Computed values

rhombohedral Ti8C3N4 [R-3m] | DFT (r2SCAN) | volume 10.4 Å^3/atom
D03 FeCo3 | G0W0@PBEsol | inelastic lifetime τ of 2 eV electrons from PBEsol-based G0W0 2.5 fs | electron IMFP at 2 eV from PBEsol-based G0W0 2.0 nm | electron IMFP at 5 eV from PBEsol-based G0W0 1.2 nm | τ_h at 2 eV (G₀W₀, PBEsol starting point) 3.1 fs | hot-hole inelastic scattering length at 2 eV by G0W0 starting from PBEsol 0.6 nm | majority-to-minority electron IMFP ratio λ↑/λ↓ at 2 eV from G₀W₀ with a PBEsol starting point 13.4